Calculated properties

Calculations on gaseous Si(NMe2) (name: (dimethylamido)silicon) with ωB97M-V//ωB97X-D3(BJ) (remark: not checked against measurements; a ground state's spin is unsure) yield an adiabatic electron affinity of 0.05 eV and an anion vertical detachment energy of 0.24 eV. With HSE06 on r²SCAN geometries, we obtain for an In atom (bonded to 5 O; to 6 O without the defect; 3.76 Å from the defect) at an O vacancy (charge +2; the missing O was bonded to 1 Ga and 2 Zn; nearest metals Zn at 2.4 Å, Ga at 2.5 Å, Zn at 2.7 Å, Zn at 3.0 Å and Zn at 3.4 Å) in amorphous indium gallium zinc oxide with an atomic ratio of In:Ga:Zn = 5:1:3 (remark: such values missed their lab check, which had only other elements; a learned potential made the glass; includes a lasting rearrangement of the glass) a quadrupole coupling C_Q of ¹¹⁵In of 332 MHz. Calculations on the reaction C2H4(g) → C2H4* (addition to dangling bonds; one C atom bonds to each site) at two neighbouring top atoms (bare C and bare C) on otherwise H-terminated 4H-SiC(000-1) (0.98 nm² cell) with ωB97M-V//r²SCAN+rVV10 (remark: r2SCAN+rVV10 missed its lab check on barriers; a spin crossing wasn't calculated; its electronic state is in doubt) yield a transition-state energy (relative to the separated reactants) of -0.18 eV and a reverse barrier of 3.87 eV. Calculations on Al-substituted SrTiO3 perovskite (2 Al replacing Ti, 1 O vacancy, 8-f.u. cell) (lowest arrangement found, stress-free, space group Amm2, pseudocubic axes a ≤ b ≤ c) with r²SCAN+rVV10 (remark: this method missed its lab check; its symmetry isn't settled; omits the quantum motion that keeps real SrTiO3 non-polar) yield a soft-mode frequency along a of 13 cm-1, a soft-mode frequency along b of 13 cm-1, a soft-mode frequency along c of 71 cm-1, a soft-mode share of the ionic permittivity along a of 0.21, a soft-mode share of the ionic permittivity along b of 0.21 and a soft-mode share of the ionic permittivity along c of 0.99. With PBE0-D3(BJ), we obtain for the gas-phase reaction Al(CH3CH(CH3)O)Cl2 → Al(CH3)Cl2 + CH3CHO a magnitude of the transition state's imaginary frequency of 296 cm-1, a C-C distance in the transition state (breaking bond) of 2.279 Å, a Al-O distance in the transition state (breaking bond) of 1.821 Å and a Al-C distance in the transition state (forming bond) of 2.046 Å. Calculations on Al(N(CH3)2)(CH3)2 adsorbed on Mo(111) with optB88-vdW//rev-vdW-DF2 (remark: the same calculation in rev-vdW-DF2 missed its lab check) yield an adsorption energy (negative if bound) of -3.44 eV and a formation energy (against Al(s), CH4(g), NH3(g) and H2(g)) of -0.83 eV. With PBEsol ΔSCF on r²SCAN+rVV10 geometries, we obtain for a Hf atom (bonded to 4 I, and to 2 Si and 2 Ti of the surface) of intact adsorbed HfI4 on bare C54-TiSi2(001) (coverage 0.64 per nm²) (remark: its lab check passed, but had no case like this; the thin slab distorts; the surface is metastable, as it has a lower form; its calibration, in a metal, may not carry over; less sure for a transition metal in a compound) a core-level Hf 4f7/2 binding energy (from the Fermi level, calibrated to one measured line) of 15.03 eV. Calculations on B2H6 adsorbed on Ge(100)-p(2×2) (bare surface, buckled dimers) (1.28 nm² cell) with r²SCAN+rVV10 yield a change in the cell's dipole moment on adsorption (positive if its positive end points outward) of 0.15 e Å, a zero-point correction to the adsorption energy of 0.00 eV and a harmonic entropy of adsorption (250 °C, 1 bar) of -122 J/(mol K). With r²SCAN+rVV10//rev-vdW-DF2, we obtain for H–N bond cleavage in adsorbed NH on Rh(111), leaving H* and N* (remark: the same calculation in rev-vdW-DF2 missed its lab check; the slab's lower magnetic state isn't used) an activation barrier from the adsorbed reactant of 1.18 eV. Calculations on N_i in cubic ordered In0.75Al0.25As in P-43m (an ordered alloy, in the growth that favours it most, with chemical potentials relative to the elements of -2.13 eV for N) with r²SCAN+rVV10 with HSE06 band edges (remark: a lower state may be missing; not checked against measurements) yield a formation energy with Fermi level at valence band top (charge +1) of 4.30 eV and a formation energy with Fermi level at valence band top (charge -1) of 5.38 eV. With optB88-vdW//r²SCAN+rVV10, we obtain for the reaction MoCl5 → MoCl4* + Cl* at a full inhibitor layer of trimethoxy(propyl)silane (bound by Si(nPr)(OMe)3 + H* → SiC5H13O2* + CH4O; 2.3 per nm²) on hydroxylated m-ZrO2(-111) with 4.5 bridging OH/nm² (1.33 nm² cell) (remark: not checked against measurements; a higher saddle may lie on the way; from a constrained structure, not a true saddle) a transition-state energy (relative to the separated reactants) of 2.22 eV, an activation barrier (from the adsorbed state) of 2.78 eV and a shift of the transition-state energy by the inhibitor (inhibited less uninhibited surface, each at its best site) of 4.95 eV. With B3LYP-D4/C-PCM with no outer waters, we obtain for Ce(C2O4)2(H2O)4⁻ (aq) (dodecahedral, doublet, ligand bound by 4 carboxyl O; ligand, in any protonation state: oxalate) a shortest bond length from Ce to the ligand's carboxyl O of 2.441 Å, a longest bond length from Ce to the ligand's carboxyl O of 2.475 Å, a shortest bond length from Ce to water of 2.638 Å and a longest bond length from Ce to water of 2.650 Å. Calculations on CH2NHC(ads) → CH2NC(ads) + H(ads) on Ni-terminated δ-Ni2Si(100) (axes b < a < c) with optB88-vdW//rev-vdW-DF2 (remark: the same calculation in rev-vdW-DF2 missed its lab check) yield an activation barrier from the adsorbed reactant of 0.89 eV. Calculations on the reaction CH2OH* → CHOH* + H* on Al/Ir-terminated IrAl(110) with optB88-vdW//rev-vdW-DF2 (remark: the same calculation in rev-vdW-DF2 missed its lab check) yield an activation barrier from the adsorbed reactant of 0.75 eV. Calculations on [Ce(H2O)8]3+ in water (square antiprismatic, doublet) with B3LYP-D4/C-PCM with no outer waters yield a O-H bond length of the most positive H of 0.971 Å, a zero-point energy of 493.0 kJ/mol and a coordination number of Ce of 8. Calculations on a Ga atom (bonded to 4 O; 2.72 Å from the defect) at interstitial H (charge -1; as a hydroxyl; nearest metals Ga at 2.4 Å, In at 2.6 Å, Ga at 2.7 Å, Ga at 2.9 Å and Zn at 3.1 Å) in amorphous InGaZnO4 generated with a cooling rate of 3 K/ps with r²SCAN (remark: such values missed their lab check; a learned potential made the glass; metals trap two of the electrons, and in HSE06 such forms are almost never as stable as charge +1) yield a quadrupole coupling C_Q of ⁷¹Ga of -29.4 MHz and a field-gradient asymmetry η of 0.29. With optB88-vdW//r²SCAN+rVV10, we obtain for the reaction HfCl4 → HfCl3* + Cl* (opening one of the surface's Si-Si bonds) on Cl/Si(100)-(2×1) at one Cl per dimer atom (1.18 nm² cell) (remark: not checked against measurements) a reaction energy (from the separated reactants to the adsorbed products) of 1.68 eV. With HSE06, we obtain for polar orthorhombic (Pca21) Hf0.5Zr0.5O2 with La on 6.25% of the cation sites, compensating vacancies on 1.56% of the O sites and uncompensated vacancies on 3.12% of the O sites (stress-free, one quasi-random Hf15Zr15La2O61 cell, single domain, axis 1 the long one and 3 along the polarization as counted from fluorite) (remark: not checked against measurements) an elastic constant C11 of 329 GPa, an elastic constant C22 of 367 GPa, an elastic constant C33 of 358 GPa, an elastic constant C23 of 121 GPa, an elastic constant C13 of 99 GPa and an elastic constant C12 of 129 GPa. With LDA, we obtain for Sc,Nb-codoped polar orthorhombic Hf0.5Zr0.5O2 (Pca2₁) with 12.5% Sc and 12.5% Nb on the cation sites (stress-free, one quasi-random Hf12Zr12Sc4Nb4O64 cell, single domain, axis 1 the long one and 3 along the polarization as counted from fluorite) (remark: not checked against measurements) an elastic constant C11 of 396 GPa, an elastic constant C22 of 393 GPa, an elastic constant C33 of 376 GPa, an elastic constant C23 of 131 GPa, an elastic constant C13 of 120 GPa and an elastic constant C12 of 158 GPa. With rev-vdW-DF2//r²SCAN+rVV10, we obtain for HfCl4 adsorbed on a full inhibitor layer of trimethylamine (bound by NMe3 → C3H8N* + ½ H2; 3.4 per nm²) on clean (110) facet of W (1.48 nm² cell) (remark: not checked against measurements; it binds more strongly between the inhibitors) a molecular adsorption energy (negative if bound) of -0.41 eV. Calculations on the gas-phase reaction AlCl2F → AlCl2 + F with CCSD(T)//PBE0-D3(BJ) (remark: not checked against measurements) yield a reaction enthalpy at 298 K of 644.3 kJ/mol. Calculations on Mg on Be's site in wurtzite BeO in P63mc (charge -2) with PBEsol yield an on-site force constant of Mg (softest direction) of 16.3 eV/Å², an on-site force constant of Mg (intermediate direction) of 18.1 eV/Å² and an on-site force constant of Mg (stiffest direction) of 25.2 eV/Å². Calculations on the reaction Ir(hfac)(CO)2* + O* → Ir(CF3C(O)CC(CF3)O)(CO)2* + OH* on Ir(211) (hfac: hexafluoroacetylacetonate) with r²SCAN+rVV10//rev-vdW-DF2 (remark: this method puts whole depositions too far uphill) yield a reaction energy (each species adsorbed separately) of 0.13 eV. Calculations on the reaction Al-O + NH3 → Al-NH2 + H-O of one molecule with one Al-O bond in amorphous HfAl2O5 network (mean over 3 typical bonds) with r²SCAN on r²SCAN+rVV10 geometries (remark: barely checked against measurements; a learned potential made the glass; probably about 0.2 eV too low, to judge by coupled cluster on molecules; the search is unsure in glasses with a metal; at some sites the attacked bond doesn't fully break; at some sites a higher saddle may lie on the way) yield a transition-state energy (relative to the free gas and the empty glass) of 3.00 eV.